DFT results

[r2SCAN] O dangling bond (backed by one Si) with added CH3 near the interface of SiO2 on the polar faces of 4H-SiC, 3.3 Å into the amorphous SiO2 from interface 1, the Si face, (0001), of 4H-SiC against SiO2 (remark: one site in one model; a lower structure may be missing; the same calculation in HSE06 missed its lab check): thermodynamic transition level ε(+2/0) relative to the 4H-SiC valence band maximum = 0.29 eV